HSE06 hybrid DFT gives a (001)-oriented pyrite-type SiN₂ surface (8.9 Å thin film) an electron affinity χ of 1.85 eV.

r2SCAN meta-GGA gives a film with its surfaces parallel to the (112̄0) planes of Sc₂SiS (film thickness ~7 Å, {110}-oriented with respect to the parent cubic axes) a computed band-gap energy of 0.00 eV.

DFT-LDA predicts that a Si-on-Sb substitution in SnSbTe₃ in P2₁/m, #11 (1-in-8 replacement) has a DOS within ~0.4 eV of EF of 0.429 states/eV per atom.

r2SCAN meta-GGA predicts that a (010)-oriented Ga₂In₂N₃As surface in Cm, #8 (3.4 Å thin film) has an electron affinity χ of 3.53 eV.

DFT (PBEsol) gives a Ga-on-Ti substitution in intermetallic Ti₂Ag in I4/mmm, #139 (1-in-18 replacement) a DOS within ~0.4 eV of EF of 0.781 states/eV per atom.

DFT (PBEsol) predicts that a neutral vacancy on the Co sublattice (next to 6 Al, 6 Co and 2 Nb) in intermetallic NbCo₆Al₅ in Cmmm, #65 (vs. pure elements, 36 atoms/cell) has a formation enthalpy of 1.10 eV.

r2SCAN meta-GGA gives Cd3BPO7 in Cm an average distance from Cd to its 4 nearest neighbors of 2.269 Å.

r2SCAN meta-GGA predicts that a Ge-on-P substitution (site 4 of 4) in Ga₆P₄AsSb in P3m1, #156 (1-in-16 replacement) (remark: doubtful) has a computed largest spacing between adjacent energy levels near the Fermi level of 0.422 eV.

r2SCAN meta-GGA predicts that Ti4Rh4As3P in P-43m has a me* of 0.61 m₀.

DFT (PBEsol) predicts that the (010) face of silver manganese chromium sulfide (Ag₂MnCr₂S₆) in C2/m, #12 (5.1 Å thin film) has a magnetic moment of 0.48 μ_B/atom.

r2SCAN meta-GGA gives a Zn-on-Ni substitution in intermetallic Pd₄NiCuSn₂ in Pmmm, #47 (1-in-4 replacement) a DOS within ~0.4 eV of EF of 0.432 states/eV per atom.

DFT (PBEsol) gives a (110)-oriented intermetallic Sc₂RuNi surface in P4/mmm, #123 (13.5 Å thin film) an E_surf of 1.93 J/m^2.

DFT (PBEsol) gives a neutral Li interstitial in Mg6NiO8 in Fm-3m (60-atom cell) a computed E_gap (HOMO-LUMO) of 0.098 eV.

MACE-MPA-0 (machine-learned potential) gives a Pb-on-Al substitution (next to 4 Co and 4 Fe) in intermetallic Fe₃CoAl₄ in P4/mmm, #123 (1-in-16 replacement) a substitutional energy of 3.39 eV.

HSE06 hybrid DFT gives intermetallic Au₄Ag₂Cd₂Sn in C2/m, #12 a DOS within ~0.4 eV of EF of 0.275 states/eV per atom.

DFT (PBEsol) predicts that Ag2GeSbS4 in Pmn21 (remark: without LO-TO splitting) has a maximum zone-center phonon frequency (no LO-TO splitting) of 287 1/cm.

MS-PBEl predicts that Hg substituting for In in zinc-blende InSb in F-43m (1 in 16) has a substitutional energy of 0.42 eV.

DFT (PBEsol) predicts that the (001) surface of SnF3 in Fm-3m (4.3 Å film) has an electron affinity χ of 4.62 eV.

r2SCAN meta-GGA predicts that a Pt-on-Ir substitution in barium iridium bismuth nitride (Ba₂IrBiN) in P4/mmm, #123 (1-in-6 replacement) has an a of 6.163 Å, a unit cell dimension c of 3.736 Å, a mean distance between the dopant and its 2 nearest neighbours of 1.919 Å and a relative change in volume per atom of 0.160 %.

DFT-LDA gives a neutral O vacancy (next to 1 Ge) in LaAlGeO5 in C2/c (48-atom cell, from the pure elements) (remark: doubtful: it includes the strain energy of another functional's geometry) a formation enthalpy of 4.07 eV.

r²SCAN+rVV10 gives a neutral vacancy on the Sr sublattice (site 2 of 3) in strontium manganese iron oxide (Sr₃Mn₂FeO₉) in P3m1, #156 (calculated in a cell of 45 atoms) a DOS within ~0.4 eV of EF of 0.237 states/eV per atom, a degree of spin polarisation around EF of 25.02 %, a M_tot per cell of 10.06 Bohr magnetons and a largest single-site spin moment (m_max) of 2.694 Bohr magnetons.

HSE06+D3(BJ) predicts that a K-on-Rb substitution in NbRbOBr₄ in C2, #5 (1-in-4 replacement) has a substitutional energy of 0.08 eV.

DFT (PBEsol) predicts that potassium cadmium tin sulfide (K₂CdSnS₄) in I4̄, #82 has a me* of 0.33 m₀.

rVV10 predicts that neutral interstitial O in FeOBr in P2/c, #13 (calculated in a cell of 24 atoms) has a maximum host-atom displacement of 1.024 Å.

AM05 predicts that a (100)-oriented intermetallic Ti₄CrGa₃ surface in I4/mmm, #139 (10.7 Å thin film) has a DOS within ~0.2 eV of EF of 0.838 states/eV per atom.

DFT-LDA predicts that a (101̄0)-oriented ordered YPt₂In₀.₅Ga₀.₅ surface in P3̄m1, #164 (3.8 Å thin film) (remark: doubtful: it includes the strain energy of another functional's geometry) has an E_surf of 2.00 J/m^2.

HSE06 hybrid DFT predicts that Mg substituting for In in InGa2As3 in C2221 (1 in 4) (remark: doubtful: it includes the strain energy of another functional's geometry) has a substitutional energy of 0.43 eV.

r2SCAN meta-GGA predicts that the (010) face of iron bismuth fluoride (FeBi₂F₈) in C2/m, #12 (3.7 Å thin film) has an electron affinity χ of 3.24 eV.

DFT (PBEsol) predicts that a (110)-oriented intermetallic MnPd₄ surface in I4/m, #87 (12.9 Å thin film) (remark: not the ground state) has a magnetic moment of 0.93 μ_B/atom.

vdW-DF2 gives intermetallic AuSn₂ in C2/c, #15 (remark: doubtful: it includes the strain energy of another functional's geometry) a formation enthalpy of 0.10 eV/atom. In the lab, AuSn2 (Pbca) shows a formation enthalpy of -10.14 kcal/mol, or -0.1466 eV/atom (298.15 K).

DFT (PBEsol) gives a Ge-on-Ga substitution (site 2 of 3) in intermetallic Tb₂CoGa₈ in P4/mmm, #123 (12.5% Ge substitution) (remark: not the ground state) an a of 4.151 Å, a unit cell dimension c of 10.97 Å, a mean distance between the dopant and its 12 nearest neighbours of 2.963 Å and a relative change in volume per atom of 0.430 %.

SevenNet-l3i5 (machine-learned potential) gives intermetallic AgCuAl₃ in P3̄m1, #164 a formation enthalpy of -0.07 eV/atom.